[r2SCAN+rVV10//rev-vdW-DF2] TiSi2 (Fddd), (011) surface, outer planes as cut: Si2/Si2/Ti2/Si2 at depths of 0.0/1.0/2.0/3.0 Å, axes: 4.8 × 8.3 × 8.5 Å (remark: not checked against measurements): surface energy (at mid-range chemical potentials) = 2.2 J/m²
[PBE0-D3(BJ)//ωB97X-D3(BJ)] gas-phase dissociative electron attachment e⁻ + GeMeI2 → GeMeI + I⁻ (remark: not checked against measurements): thermochemical threshold energy at 0 K = -1.33 eV
[r2SCAN-D4//ωB97X-D3(BJ)] polar dissociation of an isolated RuFCl3 molecule to RuCl3⁺ and F⁻ by electron impact (remark: not checked against measurements; a ground state's spin is unsure): thermochemical threshold energy at 0 K = 9.34 eV
[ωB97M-V//r2SCAN+rVV10] a-Al2O3 (7.2 OH/nm²), reaction O-H* + Mo(NMe2)4 → O-Mo(NMe2)3* + HNMe2 (Mo(NMe2)4 = tetrakis(dimethylamido)molybdenum), 1.11 nm² cell (remark: r2SCAN+rVV10 missed its lab check on barriers; a lower path may exist; a lower, reacted state exists; a structure isn't fully relaxed; one patch of a glass that a learned potential made; the slab has a lower form): activation barrier (from the adsorbed state) = 0.52 eV